Simulation summary

At the r²SCAN level, Cl substituting for O paired with Nb substituting for Zr in monoclinic ZrO2 (charge -2, on the O site with 3 Zr at 2.05 to 2.16 Å, atom: Cl with 3 Zr at 2.45 to 3.27 Å, 1 Nb at 2.46 Å and 8 O at 2.67 to 3.14 Å, part of the defect) shows a ground-state partial charge on chlorine from Bader analysis of -0.70 e.